Relaxed structures from a DFT study of an α-In2Se3-type monolayer of Ga2Se2Te (Se-Ga-Se-Ga-Te from the bottom)

They can include metastable forms, forms that only their symmetry keeps from distorting, and reference structures, such as a clean host or a free molecule. Many lattices were held, and may come from another functional.

A free-standing sheet (2 Ga, 2 Se and 1 Te atoms), relaxed in r2SCAN+rVV10 with the lattice free:
5
Lattice="3.3757 -1.9489 0 3.3757 1.9489 0 0 0 21" pbc="T T F"
Se 0 0 7.294
Ga 2.25 0 8.374
Se 2.25 0 10.705
Ga 4.501 0 12.273
Te 0 0 13.705

A free-standing sheet (2 Ga, 2 Se and 1 Te atoms), relaxed in r2SCAN+rVV10:
5
Lattice="3.3757 -1.9489 0 3.3757 1.9489 0 0 0 21" pbc="T T F"
Se 5.401 0 7.534
Ga 0.9 0 8.687
Se 3.151 0 10.479
Ga 5.401 0 12.152
Te 0.9 0 13.647

A free-standing sheet (2 Ga, 2 Se and 1 Te atoms), relaxed in r2SCAN+rVV10:
5
Lattice="3.3757 -1.9489 0 3.3757 1.9489 0 0 0 21" pbc="T T F"
Se 0.074 0.005 7.3
Ga 2.325 0.006 8.38
Se 2.254 0 10.71
Ga 4.425 -0.006 12.282
Te 6.676 -0.005 13.713

A free-standing sheet (2 Ga, 2 Se and 1 Te atoms), relaxed in r2SCAN+rVV10:
5
Lattice="3.3757 -1.9489 0 3.3757 1.9489 0 0 0 21" pbc="T T F"
Se 4.948 0.774 7.297
Ga 3.822 -1.176 8.493
Se 2.7 0.779 10.068
Ga 2.705 0.786 12.394
Te 4.955 0.786 13.715

A free-standing sheet (2 Ga, 2 Se and 1 Te atoms), relaxed in r2SCAN+rVV10:
5
Lattice="3.3757 -1.9489 0 3.3757 1.9489 0 0 0 21" pbc="T T F"
Se 6.75 0 7.324
Ga 2.249 0 8.404
Se 2.251 0 10.735
Ga 4.503 0 12.303
Te 0.002 0 13.735

A free-standing sheet (2 Ga, 2 Se and 1 Te atoms), relaxed in r2SCAN+rVV10:
5
Lattice="3.3757 -1.9489 0 3.3757 1.9489 0 0 0 21" pbc="T T F"
Se 2.701 0 7.295
Ga 4.951 0 8.373
Se 4.951 0 10.705
Ga 2.701 0 12.275
Te 0.45 0 13.705

A free-standing sheet (2 Ga, 2 Se and 1 Te atoms), relaxed in r2SCAN+rVV10 with the lattice free:
5
Lattice="3.268 -1.8868 0 3.268 1.8868 0 0 0 21" pbc="T T F"
Se 5.229 0 7.475
Ga 0.871 0 8.675
Se 3.05 0 10.488
Ga 5.229 0 12.145
Te 0.871 0 13.716

A free-standing sheet (2 Ga, 2 Se and 1 Te atoms), relaxed in r2SCAN+rVV10 with the lattice free:
5
Lattice="3.4145 -1.9733 0 3.4183 1.98 0 0 0 21" pbc="T T F"
Se 2.885 -1.187 7.293
Ga 1.719 0.829 8.36
Se 2.314 0.123 10.495
Ga 5.07 -0.846 12.513
Te 3.954 1.097 13.839

A free-standing sheet (2 Ga, 2 Se and 1 Te atoms), relaxed in r2SCAN+rVV10 with the lattice free:
5
Lattice="3.3959 -1.939 0 3.3959 1.939 0 0 0 21" pbc="T T F"
Se 6.644 0 7.323
Ga 2.11 0 8.402
Se 2.261 0 10.727
Ga 4.691 0 12.31
Te 0.142 0 13.738

A free-standing sheet (2 Ga, 2 Se and 1 Te atoms), relaxed in r2SCAN+rVV10 with the lattice free:
5
Lattice="3.3789 -1.9508 0 3.3789 1.9508 0 0 0 21" pbc="T T F"
Se 2.703 0 7.297
Ga 4.956 0 8.373
Se 4.956 0 10.705
Ga 2.703 0 12.275
Te 0.451 0 13.703

A free-standing sheet (2 Ga, 2 Se and 1 Te atoms), relaxed in r2SCAN+rVV10 with the lattice free:
5
Lattice="3.3836 -1.9535 0 3.3836 1.9535 0 0 0 21" pbc="T T F"
Se 4.963 0.781 7.437
Ga 3.835 -1.172 8.63
Se 2.707 0.781 10.203
Ga 2.707 0.781 12.53
Te 4.963 0.781 13.846

A free-standing sheet (2 Ga, 2 Se and 1 Te atoms), relaxed in r2SCAN+rVV10 while held at one point of the path of reversal:
5
Lattice="3.3757 -1.9489 0 3.3757 1.9489 0 0 0 21" pbc="T T F"
Se 5.401 0 7.538
Ga 0.9 0 8.718
Se 3.151 0 10.414
Ga 5.401 0 12.181
Te 0.9 0 13.65

A free-standing sheet (2 Ga, 2 Se and 1 Te atoms), relaxed in r2SCAN+rVV10 while held at one point of the path of reversal:
5
Lattice="3.3757 -1.9489 0 3.3757 1.9489 0 0 0 21" pbc="T T F"
Se 2.683 -1.176 7.216
Ga 1.522 0.81 8.314
Se 2.422 0.22 10.387
Ga 5.117 -0.886 12.457
Te 4.009 1.032 13.797

A free-standing sheet (2 Ga, 2 Se and 1 Te atoms), relaxed in r2SCAN with the lattice free:
5
Lattice="3.3923 -1.9585 0 3.3923 1.9585 0 0 0 21" pbc="T T F"
Se 0 0 7.395
Ga 2.262 0 8.469
Se 2.262 0 10.804
Ga 4.523 0 12.376
Te 0 0 13.801

A free-standing sheet (2 Ga, 2 Se and 1 Te atoms), relaxed in r2SCAN:
5
Lattice="3.3923 -1.9585 0 3.3923 1.9585 0 0 0 21" pbc="T T F"
Se 5.428 0 7.533
Ga 0.905 0 8.68
Se 3.166 0 10.48
Ga 5.428 0 12.16
Te 0.905 0 13.648

A free-standing sheet (2 Ga, 2 Se and 1 Te atoms), relaxed in r2SCAN:
5
Lattice="3.3923 -1.9585 0 3.3923 1.9585 0 0 0 21" pbc="T T F"
Se 0.113 0.016 7.301
Ga 2.374 0.017 8.375
Se 2.272 -0.001 10.707
Ga 4.405 -0.018 12.289
Te 6.667 -0.015 13.712

A free-standing sheet (2 Ga, 2 Se and 1 Te atoms), relaxed in r2SCAN:
5
Lattice="3.3923 -1.9585 0 3.3923 1.9585 0 0 0 21" pbc="T T F"
Se 4.971 0.773 7.3
Ga 3.838 -1.187 8.49
Se 2.713 0.783 10.068
Ga 2.72 0.795 12.398
Te 4.981 0.795 13.712

A free-standing sheet (2 Ga, 2 Se and 1 Te atoms), relaxed in r2SCAN:
5
Lattice="3.3923 -1.9585 0 3.3923 1.9585 0 0 0 21" pbc="T T F"
Se 6.757 0 7.326
Ga 2.235 0 8.4
Se 2.26 0 10.734
Ga 4.552 0 12.308
Te 0.027 0 13.733

A free-standing sheet (2 Ga, 2 Se and 1 Te atoms), relaxed in r2SCAN:
5
Lattice="3.3923 -1.9585 0 3.3923 1.9585 0 0 0 21" pbc="T T F"
Se 2.714 0 7.298
Ga 4.975 0 8.369
Se 4.975 0 10.705
Ga 2.714 0 12.28
Te 0.452 0 13.703

A free-standing sheet (2 Ga, 2 Se and 1 Te atoms), relaxed in r2SCAN with the lattice free:
5
Lattice="3.2821 -1.8949 0 3.2821 1.8949 0 0 0 21" pbc="T T F"
Se 5.251 0 7.474
Ga 0.875 0 8.668
Se 3.063 0 10.489
Ga 5.251 0 12.151
Te 0.875 0 13.718

A free-standing sheet (2 Ga, 2 Se and 1 Te atoms), relaxed in r2SCAN with the lattice free:
5
Lattice="3.4365 -1.9877 0 3.4376 1.989 0 0 0 21" pbc="T T F"
Se 2.914 -1.171 7.29
Ga 1.74 0.858 8.349
Se 2.303 0.131 10.488
Ga 5.103 -0.885 12.53
Te 3.98 1.07 13.844

A free-standing sheet (2 Ga, 2 Se and 1 Te atoms), relaxed in r2SCAN with the lattice free:
5
Lattice="3.4405 -1.987 0 3.4398 1.986 0 0 0 21" pbc="T T F"
Se 2.956 -1.149 7.289
Ga 1.784 0.881 8.348
Se 2.243 0.09 10.489
Ga 5.099 -0.888 12.529
Te 3.972 1.064 13.845

A free-standing sheet (2 Ga, 2 Se and 1 Te atoms), relaxed in r2SCAN with the lattice free:
5
Lattice="3.4216 -1.9452 0 3.4216 1.9452 0 0 0 21" pbc="T T F"
Se 6.663 0 7.323
Ga 2.095 0 8.396
Se 2.265 0 10.723
Ga 4.769 0 12.32
Te 0.176 0 13.739

A free-standing sheet (2 Ga, 2 Se and 1 Te atoms), relaxed in r2SCAN with the lattice free:
5
Lattice="3.3955 -1.9604 0 3.3955 1.9604 0 0 0 21" pbc="T T F"
Se 2.716 0 7.299
Ga 4.98 0 8.369
Se 4.98 0 10.705
Ga 2.716 0 12.28
Te 0.453 0 13.701

A free-standing sheet (2 Ga, 2 Se and 1 Te atoms), relaxed in r2SCAN with the lattice free:
5
Lattice="3.4004 -1.9632 0 3.4004 1.9632 0 0 0 21" pbc="T T F"
Se 4.987 0.785 7.44
Ga 3.854 -1.178 8.627
Se 2.72 0.785 10.203
Ga 2.72 0.785 12.533
Te 4.987 0.785 13.843

A free-standing sheet (2 Ga, 2 Se and 1 Te atoms), relaxed in r2SCAN while held at one point of the path of reversal:
5
Lattice="3.3923 -1.9585 0 3.3923 1.9585 0 0 0 21" pbc="T T F"
Se 5.428 0 7.538
Ga 0.905 0 8.711
Se 3.166 0 10.414
Ga 5.428 0 12.188
Te 0.905 0 13.65

A free-standing sheet (2 Ga, 2 Se and 1 Te atoms), relaxed in r2SCAN while held at one point of the path of reversal:
5
Lattice="3.3923 -1.9585 0 3.3923 1.9585 0 0 0 21" pbc="T T F"
Se 2.716 -1.157 7.21
Ga 1.55 0.839 8.3
Se 2.406 0.223 10.385
Ga 5.136 -0.916 12.471
Te 4.023 1.011 13.804

A free-standing sheet (2 Ga, 2 Se and 1 Te atoms), relaxed in PBEsol with the lattice free:
5
Lattice="3.3661 -1.9434 0 3.3661 1.9434 0 0 0 21" pbc="T T F"
Se 0 0 7.389
Ga 2.244 0 8.473
Se 2.244 0 10.821
Ga 4.488 0 12.353
Te 0 0 13.809

A free-standing sheet (2 Ga, 2 Se and 1 Te atoms), relaxed in PBEsol:
5
Lattice="3.3661 -1.9434 0 3.3661 1.9434 0 0 0 21" pbc="T T F"
Se 5.386 0 7.544
Ga 0.898 0 8.706
Se 3.142 0 10.483
Ga 5.386 0 12.119
Te 0.898 0 13.648

A free-standing sheet (2 Ga, 2 Se and 1 Te atoms), relaxed in PBEsol:
5
Lattice="3.3661 -1.9434 0 3.3661 1.9434 0 0 0 21" pbc="T T F"
Se 4.938 0.777 7.294
Ga 3.814 -1.167 8.5
Se 2.692 0.777 10.049
Ga 2.693 0.778 12.385
Te 4.937 0.778 13.719

A free-standing sheet (2 Ga, 2 Se and 1 Te atoms), relaxed in PBEsol:
5
Lattice="3.3661 -1.9434 0 3.3661 1.9434 0 0 0 21" pbc="T T F"
Se 0.003 0 7.32
Ga 2.247 0 8.404
Se 2.244 0 10.751
Ga 4.485 0 12.284
Te 6.73 0 13.74

A free-standing sheet (2 Ga, 2 Se and 1 Te atoms), relaxed in PBEsol:
5
Lattice="3.3661 -1.9434 0 3.3661 1.9434 0 0 0 21" pbc="T T F"
Se 2.693 0 7.29
Ga 4.937 0 8.374
Se 4.937 0 10.721
Ga 2.693 0 12.258
Te 0.449 0 13.707

A free-standing sheet (2 Ga, 2 Se and 1 Te atoms), relaxed in PBEsol with the lattice free:
5
Lattice="3.2358 -1.8682 0 3.2358 1.8682 0 0 0 21" pbc="T T F"
Se 5.177 0 7.464
Ga 0.863 0 8.683
Se 3.02 0 10.503
Ga 5.177 0 12.097
Te 0.863 0 13.754

A free-standing sheet (2 Ga, 2 Se and 1 Te atoms), relaxed in PBEsol with the lattice free:
5
Lattice="3.3552 -1.9357 0 3.3674 1.9574 0 0 0 21" pbc="T T F"
Se 3.374 -1.894 7.32
Ga 2.262 0.052 8.404
Se 2.239 0.002 10.751
Ga 4.459 -0.034 12.285
Te 3.352 1.925 13.74

A free-standing sheet (2 Ga, 2 Se and 1 Te atoms), relaxed in PBEsol with the lattice free:
5
Lattice="3.3785 -1.9364 0 3.3785 1.9364 0 0 0 21" pbc="T T F"
Se 6.708 0 7.32
Ga 2.198 0 8.404
Se 2.259 0 10.751
Ga 4.562 0 12.285
Te 0.04 0 13.74

A free-standing sheet (2 Ga, 2 Se and 1 Te atoms), relaxed in PBEsol with the lattice free:
5
Lattice="3.3704 -1.9459 0 3.3704 1.9459 0 0 0 21" pbc="T T F"
Se 2.696 0 7.292
Ga 4.943 0 8.374
Se 4.943 0 10.721
Ga 2.696 0 12.258
Te 0.449 0 13.704

A free-standing sheet (2 Ga, 2 Se and 1 Te atoms), relaxed in PBEsol with the lattice free:
5
Lattice="3.376 -1.9491 0 3.376 1.9491 0 0 0 21" pbc="T T F"
Se 4.951 0.78 7.44
Ga 3.826 -1.169 8.643
Se 2.701 0.78 10.189
Ga 2.701 0.78 12.525
Te 4.951 0.78 13.853

A free-standing sheet (2 Ga, 2 Se and 1 Te atoms), relaxed in PBEsol while held at one point of the path of reversal:
5
Lattice="3.3661 -1.9434 0 3.3661 1.9434 0 0 0 21" pbc="T T F"
Se 5.386 0 7.549
Ga 0.898 0 8.737
Se 3.142 0 10.412
Ga 5.386 0 12.159
Te 0.898 0 13.643

A free-standing sheet (2 Ga, 2 Se and 1 Te atoms), relaxed in PBEsol while held at one point of the path of reversal:
5
Lattice="3.3661 -1.9434 0 3.3661 1.9434 0 0 0 21" pbc="T T F"
Se 2.651 -1.184 7.229
Ga 1.492 0.805 8.34
Se 2.419 0.15 10.387
Ga 5.127 -0.839 12.429
Te 4.019 1.068 13.784

A free-standing sheet (2 Ga, 2 Se and 1 Te atoms), relaxed in LDA:
5
Lattice="3.3342 -1.925 0 3.3342 1.925 0 0 0 21" pbc="T T F"
Se 5.335 0 7.568
Ga 0.889 0 8.719
Se 3.112 0 10.494
Ga 5.335 0 12.078
Te 0.889 0 13.64

A free-standing sheet (2 Ga, 2 Se and 1 Te atoms), relaxed in LDA:
5
Lattice="3.3342 -1.925 0 3.3342 1.925 0 0 0 21" pbc="T T F"
Se 4.891 0.77 7.316
Ga 3.778 -1.156 8.515
Se 2.667 0.77 10.052
Ga 2.668 0.77 12.372
Te 4.89 0.77 13.697

A free-standing sheet (2 Ga, 2 Se and 1 Te atoms), relaxed in LDA:
5
Lattice="3.3342 -1.925 0 3.3342 1.925 0 0 0 21" pbc="T T F"
Se 0.001 0 7.344
Ga 2.223 0 8.418
Se 2.223 0 10.749
Ga 4.445 0 12.269
Te -0.001 0 13.72

A free-standing sheet (2 Ga, 2 Se and 1 Te atoms), relaxed in LDA:
5
Lattice="3.3342 -1.925 0 3.3342 1.925 0 0 0 21" pbc="T T F"
Se 2.667 0 7.314
Ga 4.89 0 8.386
Se 4.89 0 10.717
Ga 2.667 0 12.239
Te 0.445 0 13.687

A free-standing sheet (2 Ga, 2 Se and 1 Te atoms), relaxed in LDA with the lattice free:
5
Lattice="3.2093 -1.8529 0 3.2093 1.8529 0 0 0 21" pbc="T T F"
Se 5.135 0 7.488
Ga 0.856 0 8.699
Se 2.995 0 10.502
Ga 5.135 0 12.082
Te 0.856 0 13.729

A free-standing sheet (2 Ga, 2 Se and 1 Te atoms), relaxed in LDA with the lattice free:
5
Lattice="3.3317 -1.9137 0 3.3432 1.9329 0 0 0 21" pbc="T T F"
Se 3.321 -1.877 7.344
Ga 2.213 0.047 8.419
Se 2.227 0.001 10.748
Ga 4.463 -0.03 12.27
Te 3.351 1.904 13.72

A free-standing sheet (2 Ga, 2 Se and 1 Te atoms), relaxed in LDA with the lattice free:
5
Lattice="3.3452 -1.9189 0 3.3452 1.9189 0 0 0 21" pbc="T T F"
Se 6.651 0 7.344
Ga 2.186 0 8.418
Se 2.237 0 10.748
Ga 4.507 0 12.27
Te 0.03 0 13.72

A free-standing sheet (2 Ga, 2 Se and 1 Te atoms), relaxed in LDA with the lattice free:
5
Lattice="3.3383 -1.9274 0 3.3383 1.9274 0 0 0 21" pbc="T T F"
Se 2.671 0 7.316
Ga 4.896 0 8.386
Se 4.896 0 10.717
Ga 2.671 0 12.239
Te 0.445 0 13.684

A free-standing sheet (2 Ga, 2 Se and 1 Te atoms), relaxed in LDA with the lattice free:
5
Lattice="3.3446 -1.931 0 3.3446 1.931 0 0 0 21" pbc="T T F"
Se 4.905 0.772 7.463
Ga 3.791 -1.159 8.659
Se 2.676 0.772 10.193
Ga 2.676 0.772 12.513
Te 4.905 0.772 13.831

A free-standing sheet (2 Ga, 2 Se and 1 Te atoms), relaxed in LDA while held at one point of the path of reversal:
5
Lattice="3.3342 -1.925 0 3.3342 1.925 0 0 0 21" pbc="T T F"
Se 5.335 0 7.572
Ga 0.889 0 8.757
Se 3.112 0 10.407
Ga 5.335 0 12.136
Te 0.889 0 13.627

A free-standing sheet (2 Ga, 2 Se and 1 Te atoms), relaxed in LDA while held at one point of the path of reversal:
5
Lattice="3.3342 -1.925 0 3.3342 1.925 0 0 0 21" pbc="T T F"
Se 2.607 -1.197 7.26
Ga 1.461 0.769 8.361
Se 2.419 0.154 10.389
Ga 5.086 -0.808 12.405
Te 3.987 1.082 13.753

A free-standing sheet (8 Ga, 8 Se and 4 Te atoms), loosely relaxed in r2SCAN+rVV10:
20
Lattice="6.7513 -3.8979 0 6.7513 3.8979 0 0 0 21" pbc="T T F"
Se 6.314 -3.32 6.135
Se 3.004 -1.374 6.126
Se 9.755 -1.366 6.126
Se 6.32 0.578 6.138
Ga 1.825 0.578 7.092
Ga 8.578 0.579 7.114
Ga 5.235 -1.369 7.284
Ga 5.235 2.525 7.284
Se 1.971 0.58 9.45
Se 8.709 0.58 9.474
Se 5.071 -1.378 9.595
Se 5.07 2.536 9.596
Ga 7.333 -1.382 10.218
Ga 7.332 2.543 10.218
Te 7.929 -1.373 12.699
Te 7.929 2.554 12.699
Ga 5.587 -1.344 13.613
Ga 5.588 2.526 13.613
Te 10.783 0.591 13.844
Te 4.432 0.591 14.747

A free-standing sheet (4 Ga, 4 Se and 2 Te atoms), loosely relaxed in r2SCAN+rVV10:
10
Lattice="3.3757 -1.9489 0 6.7513 3.8979 0 0 0 21" pbc="T T F"
Se 2.441 -0.842 6.319
Se 5.848 1.162 6.332
Ga 4.718 -0.796 7.297
Ga 8.077 1.125 7.479
Se 4.65 -0.919 9.656
Se 8.16 1.262 9.79
Ga 3.653 1.252 10.413
Te 3.329 0.745 12.892
Ga 7.88 0.827 13.786
Te 6.891 3.011 14.516
